Simulation summary

compound; space group; functional; result
Ba2HOBr; P3m1; HSE06 hybrid DFT; "calculated minimum direct energy gap 4.71 eV; calculated band gap including spin-orbit coupling 4.65 eV"
CsNaNpF6; P-31c; r2SCAN meta-GGA; "calculated minimum direct energy gap 2.06 eV; calculated band gap including spin-orbit coupling 1.95 eV"
Li3Cu3MnO8; R-3m; r2SCAN meta-GGA; calculated minimum direct energy gap 1.00 eV
Rb3Sc3PaS8; #166; HSE06 hybrid DFT; calculated minimum direct energy gap 1.43 eV
Sc2O2S; P-3m1; HSE06 hybrid DFT; "calculated minimum direct energy gap 3.93 eV; calculated band gap including spin-orbit coupling 3.16 eV"
PbCdOF2; Cmcm; r²SCAN+rVV10; "calculated minimum direct energy gap 2.36 eV; calculated band gap including spin-orbit coupling 2.27 eV"
Ba2SiO4; #11; GW (G0W0 from r²SCAN); "calculated minimum direct energy gap 7.11 eV; renormalisation factor Z at the valence-band maximum 0.78; quasi-particle pole strength at the conduction band bottom 0.86; calculated band gap including spin-orbit coupling 7.08 eV; calculated minimum vertical band gap in the presence of SOC 7.11 eV"
CsBa2US5; #71; HSE06 hybrid DFT; calculated minimum direct energy gap 2.24 eV
C22H17As; #4; HSE06 hybrid DFT; "calculated minimum direct energy gap 2.64 eV; calculated band gap including spin-orbit coupling 2.59 eV"
Tl2CeAcSe4; P2/m; r²SCAN+rVV10; "calculated minimum direct energy gap 0.95 eV; calculated band gap including spin-orbit coupling 0.87 eV"
CaP4O11; P21/c; HSE06 hybrid DFT; "calculated minimum direct energy gap 7.44 eV; calculated band gap including spin-orbit coupling 7.42 eV"
RaPbCl4; #123; r²SCAN+rVV10; "calculated minimum direct energy gap 3.92 eV; calculated band gap including spin-orbit coupling 3.17 eV"